c-BN, boron-site barium by r²SCAN (remark: this charge state isn't settled) → Ba–N nearest-neighbour bond length for charge +3 1.98 Å, distance of the Ba atom from the lattice site, charge +3 0.23 Å, Ba–N nearest-neighbour bond length for charge +2 1.92 Å, distance of the Ba atom from the lattice site, charge +2 0.33 Å, Ba–N nearest-neighbour bond length for charge +1 1.90 Å, distance of the Ba atom from the lattice site, charge +1 0.34 Å